At the r2SCAN level, AuPd2 (space group I4/mmm, no. 139) shows a Fermi-level DOS including spin-orbit effects of 1.13 per eV per atom.

At the r2SCAN level, Zr4C2SbS (space group P-6m2, no. 187) shows a Fermi-level DOS including spin-orbit effects of 0.36 per eV per atom.

According to r2SCAN, Zr2Pt4Zn3 (space group C2/m) has a Fermi-level DOS including spin-orbit effects of 0.31 per eV per atom and a binding energy per atom relative to free atoms (SOC included) of 4.84 eV/atom.

At the r2SCAN level, Au2Ag5Ca4 (space group P2/m, no. 10) shows a Fermi-level DOS including spin-orbit effects of 0.35 per eV per atom.

According to r2SCAN+rVV10, Fr2Cl13 (space group P-1, no. 2) has a Fermi-level DOS including spin-orbit effects of 0.08 per eV per atom.

At the r2SCAN+rVV10 level, ScY3La2Te6 (space group C2/m, no. 12) shows a Fermi-level DOS including spin-orbit effects of 0.65 per eV per atom.

According to r2SCAN, U3AlRb2O12 (space group R-3m, no. 166) has a Fermi-level DOS including spin-orbit effects of 0.38 per eV per atom.

At the r2SCAN+rVV10 level, PuMnBa2Se5 (space group Cmc21, no. 36) shows a Fermi-level DOS including spin-orbit effects of 0.21 per eV per atom.

At the r2SCAN level, YSc2Au4Si4 (space group Immm) shows a Fermi-level DOS including spin-orbit effects of 0.22 per eV per atom.

At the r2SCAN level, ZnIr3Y2 (space group R-3m, no. 166) shows a Fermi-level DOS including spin-orbit effects of 0.79 per eV per atom and a binding energy per atom relative to free atoms (SOC included) of 5.58 eV/atom.

According to r2SCAN, Ta2Ru5B2As (space group P4/mbm) has a Fermi-level DOS including spin-orbit effects of 0.29 per eV per atom.

According to r2SCAN, TlAgAuS2 (space group P2/c) has a Fermi-level DOS including spin-orbit effects of 0.43 per eV per atom.

According to r2SCAN, ZnIr4Nb3 (space group P4/mmm, no. 123) has a Fermi-level DOS including spin-orbit effects of 0.78 per eV per atom and a binding energy per atom relative to free atoms (SOC included) of 6.27 eV/atom.

According to r2SCAN, BiAg7F12 (space group R-3, no. 148) has a Fermi-level DOS including spin-orbit effects of 0.45 per eV per atom.

According to r2SCAN, HfZrPd2Au2In2 (space group P-4m2) has a Fermi-level DOS including spin-orbit effects of 0.40 per eV per atom.

At the r2SCAN level, Sn4Pt3IrBa2 (space group P-4m2, no. 115) shows a Fermi-level DOS including spin-orbit effects of 0.56 per eV per atom.

At the r2SCAN level, Y2Au4Ga3Al (space group P-4m2) shows a Fermi-level DOS including spin-orbit effects of 0.43 per eV per atom.

At the r2SCAN level, UNiKS4 (space group P21/m, no. 11) shows a Fermi-level DOS including spin-orbit effects of 0.24 per eV per atom.

At the r2SCAN level, Sc5Ru6Sb (space group Immm) shows a Fermi-level DOS including spin-orbit effects of 0.48 per eV per atom.

At the r2SCAN level, AuLaAs2 (space group P4/nmm, no. 129) shows a Fermi-level DOS including spin-orbit effects of 0.24 per eV per atom.

According to r2SCAN, Ag3Pt7 (space group Amm2, no. 38) has a Fermi-level DOS including spin-orbit effects of 0.92 per eV per atom.

At the r2SCAN level, GaTaHf (space group Fmmm, no. 69) shows a Fermi-level DOS including spin-orbit effects of 0.30 per eV per atom.

According to r2SCAN, SnGaIn4 (space group C2/m, no. 12) has a Fermi-level DOS including spin-orbit effects of 0.42 per eV per atom.

According to r2SCAN, SnAu8Sb6 (space group P-1, no. 2) has a Fermi-level DOS including spin-orbit effects of 0.31 per eV per atom.

At the r2SCAN level, AlMnTa6 (space group Pm-3, no. 200) shows a Fermi-level DOS including spin-orbit effects of 0.69 per eV per atom and a binding energy per atom relative to free atoms (SOC included) of 6.59 eV/atom.

At the r2SCAN+rVV10 level, Cs3InU3S8 (space group R-3m) shows a Fermi-level DOS including spin-orbit effects of 0.27 per eV per atom.

According to r2SCAN, FeB-type hafnium monoboride has a Fermi-level DOS including spin-orbit effects of 0.37 per eV per atom and a binding energy per atom relative to free atoms (SOC included) of 6.90 eV/atom.

At the r2SCAN level, Fe3RuIr4 (space group Pmma) shows a Fermi-level DOS including spin-orbit effects of 0.72 per eV per atom and a binding energy per atom relative to free atoms (SOC included) of 5.78 eV/atom.

At the r2SCAN level, ScMgIrPt (space group P4mm) shows a Fermi-level DOS including spin-orbit effects of 0.18 per eV per atom and a binding energy per atom relative to free atoms (SOC included) of 5.27 eV/atom.

According to r2SCAN, Sr2MgAu2 (space group C2/m) has a Fermi-level DOS including spin-orbit effects of 0.50 per eV per atom.

At the r2SCAN+rVV10 level, PtCoTe4 (space group P2/m, no. 10) shows a Fermi-level DOS including spin-orbit effects of 0.25 per eV per atom.

According to r2SCAN, Y2Zn2Sn (space group Cmmm) has a Fermi-level DOS including spin-orbit effects of 0.67 per eV per atom.